Zr(NEtMe)4 adsorbed on α-cristobalite SiO2(101) with 4.9 single silanols per nm², adsorbed as the whole molecule, 0.61 per square nanometre / RPBE-D3//r2SCAN+rVV10 (remark: the same calculation in r2SCAN+rVV10 missed its lab check; at best metastable, as a reacted form is lower in r2SCAN+rVV10) / adsorption energy (negative if bound) -1.05 eV